Q: What does r2SCAN+rVV10 give for a loss peak (mostly the Si-H stretch of SiH3 bonded to O; the higher in wavenumber of 2 such) in the infrared difference spectrum (after less before, reacting groups only, field normal to the surface, 20 cm-1 line width) of the step O-SiH3* + H2O → O-SiH2(OH)* + H2 (earlier: SiH3(NiPr2) binds at O-H and loses NiPr2 as HNiPr2) on amorphous InGaZnO<sub>4</sub> with a surface OH density of 6.9 nm⁻² (lateral cell size 1.2 nm²) (remark: not checked against measurements; one small patch, and a learned potential made the glass; the product may have lower forms)?
A: The IR intensity loss per cell (equivalent single line of the same peak height) is 35 km/mol.

Task: estimate the r2SCAN+rVV10 result for a loss peak (mostly the O-H stretch of hydrogen-bonded OH bonded to Si) in the infrared difference spectrum (after less before, reacting groups only, field normal to the surface, 20 cm-1 line width) of the step O-H* + Si(nPr)(OMe)3 → O-Si(OMe)3* + C3H8 on amorphous SiO<sub>2</sub> with a surface OH density of 4.1 nm⁻² (lateral cell size 1.5 nm²) (remark: not checked against measurements; one small patch, and a learned potential made the glass; the product may have lower forms).
Answer: IR intensity loss per cell (equivalent single line of the same peak height) 12 km/mol

Task: estimate the r2SCAN+rVV10 result for a loss peak (mostly the O-H stretch of OH bonded to two Ir) in the infrared difference spectrum (after less before, reacting groups only, field normal to the surface, 20 cm-1 line width) of the step OH* → O* + H* (earlier: OH is adsorbed alone) on bare iridium (111) substrate (lateral cell size 1.0 nm²) (remark: not checked against measurements; the product may have lower forms).
Answer: IR intensity loss per cell (equivalent single line of the same peak height) 7.5 km/mol

Task: estimate the r2SCAN+rVV10 result for a loss peak (mostly the symmetric N-H stretch of NH2 bonded to Si) in the infrared difference spectrum (after less before, reacting groups only, field normal to the surface, 20 cm-1 line width) of the step N-H* + HfCl4 → N-HfCl3* + HCl on dimerized Si(100)-(2×1) slab with one Si–NH<sub>2</sub> and one Si–H bond per dimer (all Si–NH<sub>2</sub> on the same side of the row) (lateral cell size 1.2 nm²) (remark: not checked against measurements; the product may have lower forms).
Answer: IR intensity loss per cell (equivalent single line of the same peak height) 11 km/mol

Q: What does r2SCAN+rVV10 give for a loss peak (mostly the symmetric C-H stretch of CH3 bonded to O) in the infrared difference spectrum (after less before, reacting groups only, field normal to the surface, 20 cm-1 line width) of the step OMe* + H* → MeOH (earlier: MeOH dissociates at a bond to H) on bare rhodium (111) substrate (lateral cell size 1.0 nm²) (remark: not checked against measurements; the product may have lower forms)?
A: The IR intensity loss per cell (equivalent single line of the same peak height) is 22 km/mol.